Task: estimate the PBEsol on r2SCAN geometries result for one impact of a neutral 25 eV Cl atom on Br-terminated Si(100)-(2×1) (one Br per dimer atom) (θ = 0°, impact point 0.1 Å from the uppermost Si atom, impact parameter 0.77 Å to an Br at +2.1 Å and 0.10 Å to an Si at 0 Å relative to the top, Ts = 0 K, at the instant of maximum projectile force) (remark: not checked against measurements; one trajectory, not a mean).
Answer: potential energy referenced to the undisturbed surface and a distant projectile 11.85 eV